Calculated properties

With r²SCAN, we obtain for Ge on Zr's site in ZrSi2 in Cmcm a relaxation volume (216-site supercell) of 5.1 Å³, a distance from the defect atom to the nearest Si atom of 2.56 Å, a displacement of the Ge defect atom from the center of its site of 0.50 Å and a Bader charge of the Ge defect atom of 0.03 e.
Calculations on B on Si's site next to a vacancy of Si in 4H-SiC in P63mc (in the lowest form on its migration path) with HSE06 (remark: a rival form or path lies close; not checked against measurements) yield a relaxation volume (charge 0) of -13.8 Å³.
With r²SCAN, we obtain for Ar migration by the interstitial mechanism in TiN in Fm-3m (at rest Ar takes a site of N and pushes that atom out, at the highest saddle for diffusion in three dimensions, Ar next to 4 N and 4 Ti, host N displaced off the lattice sites) (remark: rough, from a coarse k-mesh) a relaxation volume of 27.4 Å³.
With r²SCAN, we obtain for O at a vacancy trap site in Pt in Fm-3m (O next to 3 Pt) (remark: run without spin, though r2SCAN would give the crystal moments; rough, from a coarse k-mesh) a relaxation volume of 1.2 Å³.
With HSE06, we obtain for a boron-vacancy complex in cubic diamond (C) (in its lowest form at each charge) a relaxation volume (charge +1, Fermi level at the valence band top) of 1.5 Å³, a relaxation volume (charge +1, Fermi level at the conduction band bottom) of 2.4 Å³, a slope of the formation energy with tensile biaxial strain in the (001) plane (charge +1, Fermi level at the valence band top) of -79 meV/%, a slope of the formation energy with tensile strain under uniaxial stress along [110] (charge +1, Fermi level at the valence band top, minimum over orientations) of -61 meV/% and a slope of the formation energy with tensile strain under uniaxial stress along [110] (charge +1, Fermi level at the valence band top, maximum over orientations) of -18 meV/%.
With r²SCAN, we obtain for a rhodium substitutional on aluminum in L12 Al3Sc in Pm-3m (remark: not checked against measurements) a relaxation volume of -2.8 Å³, a slope of the formation energy with tensile biaxial strain in the (001) plane (minimum over orientations) of 5 meV/%, a slope of the formation energy with tensile biaxial strain in the (001) plane (maximum over orientations) of 37 meV/%, a slope of the formation energy with tensile strain under uniaxial stress along [100] (minimum over orientations) of 2 meV/% and a slope of the formation energy with tensile strain under uniaxial stress along [100] (maximum over orientations) of 28 meV/%.
Calculations on a silver substitutional on nickel complexed with a nickel-site vacancy in MnP-type NiSi in Pnma (in the lowest form on its migration path) with PBEsol (remark: a rival form or path lies close; not checked against measurements) yield a relaxation volume of 3.6 Å³.
Calculations on Li on Al's site next to Ti on Al's site in wurtzite AlN in P63mc (in its lowest form at each charge) with DD-r2SCAN (remark: not checked against measurements) yield a relaxation volume (charge -2, Fermi level at the valence band top) of 8.1 Å³, a relaxation volume (charge -2, Fermi level at the conduction band bottom) of -5.9 Å³, a slope of the formation energy with tensile biaxial strain in the (001) plane (charge -2, Fermi level at the valence band top) of -498 meV/%, a slope of the formation energy with tensile strain under uniaxial stress along [100] (charge -2, Fermi level at the valence band top, minimum over orientations) of -178 meV/% and a slope of the formation energy with tensile strain under uniaxial stress along [100] (charge -2, Fermi level at the valence band top, maximum over orientations) of -175 meV/%.